transition-state theory on ωB97M-V//r²SCAN+rVV10 run on a-SiO2 with an OH site density of 4.1 sites/nm², reaction [C4H12NSi]* + Mo(C6H6)2 → [C4H12NSi]Mo(C6H6)* + C6H6 at a full inhibitor layer of bis(dimethylamino)dimethylsilane (bound by SiMe2(NMe2)2 + H* → SiC4H12N* + C2H7N; 2.1 per nm²), cell footprint 1.45 nm², gas pressure set to 10 Pa (remark: not checked against measurements; from a constrained structure, not a true saddle; one patch of a glass that a learned potential made; the slab has a lower form; with estimated vibrations) finished: Arrhenius activation energy of the reaction from the adsorbed state (250 °C) = 1.71 eV, log10 of the rate constant of the reaction from the adsorbed state in s⁻¹ (250 °C) = -4.5
transition-state theory on optB88-vdW//r²SCAN+rVV10 run on bare Ru(0001) surface, reaction RuCp2 → C10H9Ru* + H* (by C-H scission; RuCp2 = bis(cyclopentadienyl)ruthenium) at a full inhibitor layer of aniline (bound by aniline → C6H6N* + ½ H2; 1.9 per nm²), cell footprint 1.57 nm², gas pressure set to 10 Pa (remark: not checked against measurements; with estimated vibrations) finished: Arrhenius activation energy of the reaction from the adsorbed state (250 °C) = 0.44 eV, log10 of the rate constant of the reaction from the adsorbed state in s⁻¹ (250 °C) = 7.8, log10 of the reverse rate constant in s⁻¹ (250 °C) = 6.3, log10 of the reaction probability per collision (250 °C) = -0.4
transition-state theory on r²SCAN+rVV10 run on bare Mo(110) surface, reaction [C6H5N]H* + ZnEt2 → [C6H5N]ZnEt* + C2H6 (ZnEt2 = diethylzinc) at a full inhibitor layer of aniline (bound by aniline → C6H6N* + ½ H2; 2.6 per nm²), cell footprint 1.54 nm², gas pressure set to 10 Pa (remark: not checked against measurements; with estimated vibrations) finished: Arrhenius activation energy of the reaction from the adsorbed state (250 °C) = 1.24 eV, log10 of the prefactor of the reaction from the adsorbed state in s⁻¹ (250 °C) = 13.2, log10 of the rate constant of the reaction from the adsorbed state in s⁻¹ (250 °C) = 1.2, log10 of the reverse rate constant in s⁻¹ (250 °C) = -6.2, Arrhenius activation energy of desorption of the gaseous product (250 °C) = 0.33 eV, log10 of the prefactor of desorption of the gaseous product in s⁻¹ (250 °C) = 13.5
transition-state theory on r²SCAN+rVV10 run on amorphous Si3N4 with surface densities of 4.3 NH2 and 4.3 NH per nm², reaction [C2H3O2]* + Mo(MeCp)(CO)2(NO) → [C2H3O2]Mo(MeCp)(CO)(NO)* + CO (Mo(MeCp)(CO)2(NO) = dicarbonyl(methylcyclopentadienyl)(nitrosyl)molybdenum) at a full inhibitor layer of acetic acid (bound by AcOH + NH2* → C2H3O2* + NH3; 4.3 per nm²), cell footprint 1.16 nm², gas pressure set to 10 Pa (remark: not checked against measurements; an unconfirmed saddle; its edge-sharing tetrahedra may be unusually reactive; one patch of a glass that a learned potential made; the slab has a lower form; with estimated vibrations) finished: Arrhenius activation energy of the reaction from the adsorbed state (250 °C) = 1.96 eV, log10 of the prefactor of the reaction from the adsorbed state in s⁻¹ (250 °C) = 12.4, log10 of the rate constant of the reaction from the adsorbed state in s⁻¹ (250 °C) = -6.6, log10 of the reverse rate constant in s⁻¹ (250 °C) = 7.5, log10 of the reaction probability per collision (250 °C) = -17.0
transition-state theory on r²SCAN+rVV10 run on a-HfO2 with an OH site density of 6.7 sites/nm², reaction O-H* + Ru(PhEt)(Et-chd) → O-Ru(PhEt)(Et-chd·H)* (Ru(PhEt)(Et-chd) = (1-ethyl-1,4-cyclohexadiene)(ethylbenzene)ruthenium), cell footprint 1.19 nm², gas pressure set to 10 Pa (remark: this method missed its lab check on sticking probabilities; a lower path may exist; a structure isn't fully relaxed; crowded by its periodic images; one patch of a glass that a learned potential made) finished: Arrhenius activation energy of the reaction from the adsorbed state (250 °C) = 1.38 eV, log10 of the prefactor of the reaction from the adsorbed state in s⁻¹ (250 °C) = 12.2, log10 of the rate constant of the reaction from the adsorbed state in s⁻¹ (250 °C) = -1.0, log10 of the reverse rate constant in s⁻¹ (250 °C) = 4.6, log10 of the forward rate per site in s⁻¹, ignoring the reverse reaction (250 °C) = -3.5
transition-state theory on optB88-vdW//r²SCAN+rVV10 run on bare TiN(100) surface, reaction [C6H6N]* + Mo(NMe2)4 → NMe2* + [C6H6N]Mo(NMe2)3 (Mo(NMe2)4 = tetrakis(dimethylamido)molybdenum) at a full inhibitor layer of aniline (bound by aniline → C6H6N* + ½ H2; 4.5 per nm²), cell footprint 1.78 nm², gas pressure set to 10 Pa (remark: not checked against measurements; from a constrained structure, not a true saddle; its electronic state is in doubt; with estimated vibrations) finished: Arrhenius activation energy of the reaction from the adsorbed state (250 °C) = 4.48 eV, log10 of the rate constant of the reaction from the adsorbed state in s⁻¹ (250 °C) = -35.1
transition-state theory on rev-vdW-DF2//r²SCAN+rVV10 run on bare W(110) surface, reaction HfCp(NMe2)3 → C11H22HfN3* + H* (by C-H scission; HfCp(NMe2)3 = (cyclopentadienyl)tris(dimethylamido)hafnium) at a full inhibitor layer of trichloro(propyl)silane (bound by Si(nPr)Cl3 → SiC3H7* + 3 Cl*; 1.3 per nm²), less one molecule per cell,, cell footprint 1.48 nm², gas pressure set to 10 Pa (remark: not checked against measurements; an unconfirmed saddle; the inhibitors move aside, over an unknown barrier; with estimated vibrations) finished: Arrhenius activation energy of the reaction from the adsorbed state (250 °C) = 0.26 eV, log10 of the rate constant of the reaction from the adsorbed state in s⁻¹ (250 °C) = 10.5, log10 of the reverse rate constant in s⁻¹ (250 °C) = 1.2, log10 of the reaction probability per collision (250 °C) = 0.0
transition-state theory on rev-vdW-DF2//r²SCAN+rVV10 run on a-Al2O3 with an OH site density of 7.2 sites/nm², reaction [C2H5O]* + MoF6 → F* + [C2H5O]MoF5 at a full inhibitor layer of ethanol (bound by EtOH + OH* → C2H5O* + H2O; 5.4 per nm²), cell footprint 1.11 nm², gas pressure set to 10 Pa (remark: not checked against measurements; a higher saddle may lie on the way; from a constrained structure, not a true saddle; one patch of a glass that a learned potential made; the slab has a lower form; with estimated vibrations) finished: Arrhenius activation energy of the reaction from the adsorbed state (400 °C) = 0.20 eV, log10 of the rate constant of the reaction from the adsorbed state in s⁻¹ (400 °C) = 11.7, log10 of the reverse rate constant in s⁻¹ (400 °C) = 3.2, log10 of the reaction probability per collision (400 °C) = -4.8
transition-state theory on rev-vdW-DF2//r²SCAN+rVV10 run on bare Cu(111) surface, reaction CoCp2 → C10H9Co* + H* (by C-H scission; CoCp2 = bis(cyclopentadienyl)cobalt) at a full inhibitor layer of acetic acid (bound by AcOH → C2H3O2* + ½ H2; 6.7 per nm²), less one molecule per cell,, cell footprint 1.48 nm², gas pressure set to 10 Pa (remark: not checked against measurements; the inhibitors move aside, over an unknown barrier; with estimated vibrations) finished: Arrhenius activation energy of the reaction from the adsorbed state (250 °C) = 1.95 eV, log10 of the rate constant of the reaction from the adsorbed state in s⁻¹ (250 °C) = -7.6, log10 of the reverse rate constant in s⁻¹ (250 °C) = 8.7, log10 of the reaction probability per collision (250 °C) = -18.4